Within rev-vdW-DF2//r2SCAN+rVV10, the etch step CH3Cl(g) → CH3 (on 1 As) + Cl (on 1 In) (CH3Cl breaking its C-Cl bond) on clean In<sub>0.5</sub>Ga<sub>0.5</sub>As(110) surface (computational cell spanning 1.46 nm² in the surface plane) (remark: not checked against measurements; the alloy is an ordered stand-in) is found to have an adsorption energy E<sub>ads</sub> before reaction (negative = exothermic) of -0.48 eV and an energy of reaction (infinitely separated reactants to product) of -1.31 eV. parallel bilayer GaS with AbbA BccB stacking (at 4 GPa vertical pressure, sites listed from the bottom up, capitals for anions) was studied in r2SCAN+rVV10 (remark: not checked against measurements), where its VBM relative to the vacuum level above (at 0.13 of the way from Γ to K) equals -5.936 eV, its layer-resolved VBM weight (layer 1, numbered bottom to top) equals 49 %, its layer-resolved VBM weight (layer 2, numbered bottom to top) equals 51 %, its E<sub>CBM</sub> at M w.r.t. the vacuum above the top surface equals -3.853 eV, its wavefunction weight on layer 1 from the bottom at the conduction band edge E<sub>c</sub> equals 47 % and its wavefunction weight on layer 2 from the bottom at the conduction band edge E<sub>c</sub> equals 53 %. Within rev-vdW-DF2//r2SCAN+rVV10, the reaction Al(CH3)2* + H* → AlCH3* + CH4(g) (elimination from an adsorbed fragment; the group's CH3 leaves with the other site's H) at two bonded surface atoms (In-H and N-Al(CH3)2) on otherwise clean InN(10-10) (1.61 nm² cell) (remark: not checked against measurements; the surface rearranged as it relaxed) is found to have a reaction barrier referenced to the starting point of the path of 1.29 eV and a reverse activation barrier measured from the adsorbed final state of 1.56 eV. Within rev-vdW-DF2, the reaction CH<sub>2</sub>N* → HCN* + H* on Ru/Si-terminated CsCl-type RuSi(110) precovered with 14.4 Si per nm² (0.97 nm² of surface per periodic cell) (remark: this method missed its lab check on clean surfaces' barriers; the surface itself rearranges) is found to have a reverse reaction barrier with respect to separately adsorbed products of 1.17 eV. An O vacancy (charge 0; 1.9 Å into the amorphous HfO2 from the interface; nearest its centre are O at 1.0 Å, Hf at 2.3 Å and Hf at 2.3 Å) in a stack of amorphous HfO2 on amorphous InGaZnO4 was studied in PBEsol on HSE06 geometries (remark: atoms' shifts narrowly missed their lab check; one small model of the interface; includes a wider rearrangement of the stack; atoms move off their sites; the carrier is trapped on other atoms nearby), where its initial-state contribution to the defect-induced O 1s binding-energy shift of an atom 3.5 Å from the defect's center equals 0.04 eV, its defect-induced Hf 4f core-level binding energy shift (initial-state approximation, single atom at 3.6 Å from the defect centre, lower-valued of 2 groups there) equals -0.01 eV, its initial-state Hf 4f core-level shift (CLS) in binding energy due to the defect for a single atom at 3.6 Å from its centre (higher in value of 2 inequivalent sites there) equals 0.15 eV, its defect-induced O 1s core-level binding energy shift (initial-state approximation, single atom at 3.7 Å from the defect centre, lower-valued of 2 groups there) equals -0.57 eV and its initial-state O 1s core-level shift (CLS) in binding energy due to the defect for a single atom at 3.7 Å from its centre (higher in value of 2 inequivalent sites there) equals -0.06 eV. Within ωB97M-V without VV10//ωB97X-D3(BJ), gaseous SbCl2(NEtMe) (name: dichloro(ethylmethylamido)antimony) (remark: not checked against measurements) is found to have an average static electronic dipole polarizability of 17.1 Å3. The etch reaction ZrF4(s) + 2 CH3COOH(g) → ZrF2(CH3COO)2(g) + 2 HF(g) of crystalline ZrF<sub>4</sub> (C2/c) was studied in rev-vdW-DF2//r2SCAN+rVV10 (remark: only r2SCAN+rVV10 has a lab check's verdict), where its overall reaction energy per removed atom equals 2.20 eV. Si-site Ga near the a-SiO<sub>2</sub>/a-InGaZnO<sub>4</sub> interface (interface 2, depth 1.0 Å into a-SiO<sub>2</sub>, 4 oxygen neighbors) was studied in HISS (remark: one site in one model; a metastable level in HSE06; involves a charge at which the stack's own anions bond to each other; the same calculation in HSE06 missed its lab check), where its trap energy E<sub>T</sub> − E<sub>V</sub> for the +1/0 transition, with respect to the a-InGaZnO<sub>4</sub> valence band equals 2.10 eV. C impurity in the Σ5 (001) twist GB of bcc W (lowest-energy interstitial site, one solute atom per 1.00 nm²) was studied in r²SCAN (remark: this method missed its lab check), where its segregation energy from interstitial solution in bulk tungsten (negative when the solute is bound) equals -3.87 eV. Within PBEsol on r2SCAN+rVV10 geometries, a BaTiO<sub>3</sub>–CaTiO<sub>3</sub> perovskite superlattice with (111) orientation (2/2 layers, relaxed at zero stress, R3, referred to pseudocubic axes, a ≤ b ≤ c) (remark: this method missed its lab check) is found to have an a-axis high-frequency permittivity ε<sub>∞</sub> of 6.05, a bb component of the electronic dielectric tensor of 6.05 and a cc component of the high-frequency dielectric tensor ε<sub>∞</sub> of 6.05. Within r2SCAN with half a core hole, an O atom (neighbours Ga at 1.90 Å (which has 5 O), In at 2.16 Å (5 O), In at 2.17 Å (6 O); 3.92 Å from the defect) at an O vacancy (charge 0; the missing O was bonded to 1 In and 2 Ga; nearest metals Ga at 1.4 Å, Ga at 1.7 Å, In at 2.3 Å, Ga at 3.5 Å and Zn at 3.6 Å) in amorphous In-Ga-Zn oxide (In:Ga:Zn = 2:3:1) (remark: such values missed their lab check; a learned potential made the glass) is found to have an oxygen K-edge absorption threshold shift ΔE relative to the same atom in the absence of the defect of -0.60 eV and an O K-edge XANES centroid shift (same atom, with defect minus without) of -0.15 eV. Al(CH2CHCH2)(CH3)2 adsorbed on Al-terminated Ni2Al3(10-11) was studied in rev-vdW-DF2, where its shortest Al-Al bond length at the adsorbate/surface interface equals 2.64 angstrom, its minimum adsorbate–surface C–Al distance equals 2.04 angstrom, its longest Al-C bond length in the adsorbate equals 2.25 angstrom, its C–C bond distance in the adsorbate equals 1.55 angstrom and its aluminum–hydrogen bond length in the adsorbate equals 2.01 angstrom.